DFT results

r²SCAN run on Cu3SbS4 [I-43m] finished: calculated smallest direct gap = 0.792 eV; vs experiment: Cu3SbS4 (famatinite, I-42m): band gap = 0.74 eV (298 K)
LDA run on Ru [Fm-3m] finished: DOS within ~0.2 eV of EF = 1.045 states/eV per atom, mean magnitude of the group velocity on the Fermi surface = 6.983 10⁵ m/s
PET-OMat-S (machine-learned potential) run on B2 W0.5Mo0.5, started as P4/mmm finished: ΔEf = -0.01 eV atom⁻¹
GGA-PBEsol run on monoclinic ordered ZnGe0.5Si0.5N2 [No. 7], +2.4% uniaxial strain along [001] finished: maximum first-shell bond length around silicon = 1.784 Å, mean transverse normal strain = -0.575 %